First-principles data

At the DFT (r2SCAN) level, a nearest-neighbor Zr_Y–Ca_Y pair in cubic Y₂O₃ (0 charge state, at the Y site coordinated by 6 O (2.28 Å) and the one coordinated by 6 O (2.25–2.33 Å)) shows a Bader charge of O (mean over 2 atoms 1.4 Å from the defect's centre) of -1.42 e, a Bader charge of O (one atom 2.8 Å from the defect's centre) of -1.46 e, a Bader charge of O (mean over 2 atoms 2.9 Å from the defect's centre) of -1.44 e, a Bader charge of Y (one atom 3.0 Å from the defect's centre) of 2.20 e, a Bader charge of O (one atom 3.1 Å from the defect's centre) of -1.46 e and a Bader charge of O (one atom 3.2 Å from the defect's centre) of -1.44 e.
According to r2SCAN+rVV10, a C atom (bonded to O and 2 C; one of 2 alike) of intact adsorbed acetylacetone (enol) on hydroxylated m-HfO₂(001) slab with 7.6 bridge-bonded OH per nm² of surface (adsorbate coverage of 0.95 per nm²) (remark: at best metastable, as a reacted form is lower) has a bond length C-O of 1.27 Å, a shortest bond length C-C of 1.42 Å, a longest bond length C-C of 1.50 Å and a height above the adsorbate-free surface's top heavy atom of 2.1 Å.
At the RPBE//rev-vdW-DF2 level, the dissociation of adsorbed MoF₆ into adsorbed MoF₅ and F on CH₃-precovered Mo(110) (3.6 CH₃ per nm²) (in-plane cell area 1.12 nm²) (remark: any barrier to entering the layer is left out; the saddle is mainly another motion than the bond's breaking; further bonds break past the saddle) shows an energy of the transition state relative to the gas-phase reactant of -1.18 eV.
According to RPBE on rescaled PBEsol geometries, adsorbed atomic F on the (100) surface of TiN (Fm3̄m) (on unreconstructed stepped (501) with 10.5 Å terraces and step edges parallel to [010], one F every 8.4 Å along the step direction) (remark: the same calculation in r2SCAN+rVV10 missed its lab check) has a binding energy to the step (from its best terrace site to its best step site, positive if it gathers at steps) of 0.73 eV, a change in the step energy per length (on moving the F from the terrace to the step) of -86 meV/Å, a log10 of the ratio of its best step site's occupancy to its best terrace site's (dilute Boltzmann estimate at 25 °C) of 12.4, a log10 of the ratio of its best step site's occupancy to its best terrace site's (dilute Boltzmann estimate at 200 °C) of 7.8 and a log10 of the ratio of its best step site's occupancy to its best terrace site's (dilute Boltzmann estimate at 400 °C) of 5.5.
At the harmonic transition-state theory on RPBE//rev-vdW-DF2 level, the elementary step CHC(CF₃)(O)O* + * → CF₃C(O)O* + CH* on Ir(100) shows a log10 of the forward rate constant in s⁻¹ (200 °C) of 9.1, a log10 of the forward rate constant in s⁻¹ (300 °C) of 9.9, a log10 of the forward rate constant in s⁻¹ (400 °C) of 10.5 and a log10 of the backward rate constant in s⁻¹ (300 °C, per site at unit coverages) of -5.0.
According to DFT (r2SCAN), an O atom (bonded to 4 Ga; 3.14 Å from the defect) at an O vacancy (charge 0; the missing O was bonded to 3 Ga; nearest metals Ga at 1.5 Å, Ga at 1.7 Å, Ga at 2.9 Å, Ga at 3.0 Å and Zn at 3.5 Å) in a-GaZnO (Ga:Zn = 5:1) (remark: such values missed their lab check; a learned potential made the glass) has a quadrupole coupling C_Q of ¹⁷O of 2.40 MHz and a field-gradient asymmetry η of 0.52.
At the r2SCAN + harmonic transition-state theory level, Cl migration by the interstitial mechanism in WSi2 (I4/mmm) (in the fastest direction, within the (001) plane) (remark: not checked against measurements; most of the impurity would be trapped at vacancies, so a measured diffusivity would be lower) shows a log10 of the diffusivity in m²/s (100 °C) of -27.2, a log10 of the diffusivity in m²/s (400 °C) of -17.9, a log10 of the diffusivity in m²/s (800 °C) of -13.6, an activation energy of diffusion (Arrhenius slope at 400 °C) of 1.55 eV and a log10 of the diffusion prefactor D0 in m²/s (400 °C) of -6.4.
According to BEEF-vdW on rev-vdW-DF2 geometries, an ordered monolayer of the carboxylic acid C5H10O2 (R-COOH → RCOO* + H*, R = butyl, H* on a surface anion) on bare α-Al₂O₃(0001) slab (remark: not checked against measurements; a small difference, which magnifies errors) has a reaction energy per added molecule (on going from 2.56 to 3.41 per nm², negative if favourable) of -3.1 eV and a reaction energy per added molecule (on going from 3.41 to 5.11 per nm², negative if favourable) of -1.6 eV.
According to rev-vdW-DF2, N₂H₄ on CH₂CHCH₂-precovered Ru(0001) (2.9 CH₂CHCH₂/nm²) (in-plane cell area 1.02 nm²) has a net Bader charge on the adsorbate of 0.11 e, a work function change on adsorption of -0.70 eV and a highest harmonic wavenumber of the adsorbate of 3320 cm-1.
According to RPBE//rev-vdW-DF2, H loss from SiH₂I₂* to give SiHI₂* and H* on the Si-terminated (110) facet of Mo₃Si already carrying 17.0 O adatoms per nm² (in-plane cell area 1.35 nm²) (remark: the surface itself rearranges; the layer rearranges into a lower form than its reference; it may split as it lands; the layer has a lower arrangement that the search missed; the barrier may be too high, as the path starts above the reactants' lowest state; the saddle has no imaginary mode on a rigid slab; counts from the reactant's rearranged layer; the top may be too high, as its layer is in a higher form than the reactant's; the search may have missed a lower arrangement of the layer; may include a further rebuilding of the surface; the saddle is mainly another motion than the bond's breaking) has an activation barrier from the adsorbed reactant of 1.70 eV.
At the binary-encounter-Bethe (BEB) theory on Hartree-Fock orbitals with an ωB97M-V threshold level, gaseous AlH2(nBu) (name: butyldihydridoaluminium) (remark: this method missed its lab check) shows a peak total electron-impact ionization cross section of 14.5 Å².
According to r2SCAN on r2SCAN+rVV10 geometries, an Al atom (in C3H10AlN2O; bonded to O and N, and to 3 N of the surface) of the adsorbed product of the step N-AlMe(OiPr)* + N2H4 → N-Al(OiPr)(NHNH2)* + CH4 (earlier: AlMe2(OiPr) monomer binds at N-H and loses Me as CH4) on AlN(101̄0) with 1 ML of NH₂ on Al and 1 ML of H on N (1 ML = one per top-layer atom of that element) (adsorbate coverage of 1.08 per nm²) (remark: the product may have lower forms) has a Bader charge of Al (ground state) of 2.45 e, a Bader charge of Al (with the core hole, counting its charge) of 2.77 e and an adsorbate's gain of Bader electrons with the core hole (which overstates the charge transfer) of 0.42.
According to ωB97M-V/C-PCM//B3LYP-D4, the aqueous oxidation of the Si-P bond of SiH2(OH)-PH2 (a cluster model of phosphorus-doped silicon) by H2SO5 (3 extra explicit H2O, preassociated etchant at 1 mol/L, multistep oxidation) (remark: this method missed its lab check; in ωB97M-V/SMD it lies below a neighboring minimum, so is no barrier from that side) has a Gibbs energy of the second transition state relative to the separated reactants (2 H transfers, 25 °C) of -322.9 kJ/mol and a Gibbs energy of the fourth transition state relative to the separated reactants (Si-P breaks, 25 °C) of -346.8 kJ/mol.
According to r2SCAN+rVV10, the etch step *Ru + *OH + HCl(g) → *Ru-Cl + H2O(g) (HCl turning OH into H2O; once the site has reacted with 1 HCl) on bare RuO2(110) (1.18 nm² cell) (remark: r2SCAN+rVV10's magnetism here may be an artefact) has a zero-point correction to the reaction energy (from the separated reactants to the separated products) of 0.03 eV.
According to B3LYP-D4/C-PCM with no outer waters, the aqueous species Co(C₃H₄N₂)₂(OH)(H₂O)₂⁺ (trigonal bipyramidal, quartet, ligand bound by 2 ring N, protonated at ring N ×2; ligand, in any protonation state: imidazole) has a bond length from Co to the ligand's ring N of 2.047 Å, a bond length from Co to hydroxide of 1.915 Å, a shortest bond length from Co to water of 2.183 Å and a longest bond length from Co to water of 2.347 Å.
At the PBEsol ΔSCF on r2SCAN geometries level, a nearest-neighbor Va_Zn–Al_Zn pair in zinc-blende ZnS (F4̄3m) (charge -1, atom: S with 3 Zn at 2.26 Å, 2.2 Å from the defect) (remark: such values missed their lab check, which had only other elements) shows a core-level S 2p binding-energy shift (relative to the perfect crystal) of -1.22 eV.